Ca4GeS5, (100) film, about 9 Å thick (on the ordered crystal's own axes), with Pb for the outermost Ca / HSEsol / calculated lowest direct bandgap: 2.326 eV
Rb4SSe(101) surface [P4/mmm, No. 123], 9.0 Å film / HISS / calculated lowest direct bandgap: 2.800 eV
LiSnAs(10-11) surface [R-3m, No. 166], 14.4 Å film / HSE03 / calculated lowest direct bandgap: 0.864 eV
SiGe2N4 [P21/m], (010) surface, 4.5 Å film / HSE06@PBE / calculated lowest direct bandgap: 1.822 eV
Mg2Zn3Se4Te [R3m, No. 160] / HSEsol+SOC / calculated lowest direct bandgap: 1.119 eV / hole effective mass (harmonic mean over directions): 0.400 m0
Sr4O3F2(001) surface [C2/m, No. 12], 15.3 Å film / HSE06 / calculated lowest direct bandgap: 4.509 eV
CdZn3S2Se2(010) surface [Cm, No. 8], 4.0 Å film / HSE06 / calculated lowest direct bandgap: 3.430 eV
Cs2LiSb [Cmcm, No. 63] / HISS / calculated lowest direct bandgap: 1.661 eV
BiVO4 [Pbcn], (010) surface, 5.9 Å film / LDA / calculated lowest direct bandgap: 2.699 eV
Sr2Sc2O5(010) surface [C2/m, No. 12], 4.1 Å film / HSE06 / calculated lowest direct bandgap: 4.002 eV
Ti2GeO6(001) surface [P4_2/mnm, No. 136], 4.4 Å film / HSE06 / calculated lowest direct bandgap: 2.942 eV
RbAgO2(100) surface [Cmcm, No. 63], 7.0 Å film / HSE06 / calculated lowest direct bandgap: 2.493 eV
mercury selenide [Pnma, No. 62], 2D sheet, 3 layers / HISS / calculated lowest direct bandgap: 1.383 eV / hole effective mass (harmonic mean over directions): 0.215 m0 [lab value: bulk HgSe (F-43m): band gap 0.0 eV (zero-gap material)]
silver indium selenide, (11-20) surface slab, about 9 Å thick (on the ordered crystal's own axes), with Te for the outermost Se / HISS / calculated lowest direct bandgap: 1.726 eV
Mg2CdTe3(010) surface [Cc, No. 9], 6.8 Å film / HSE06 / calculated lowest direct bandgap: 2.916 eV
HfTiSe4(110) surface [Imma, No. 74], 5.2 Å film / PBEsol / calculated lowest direct bandgap: 0.843 eV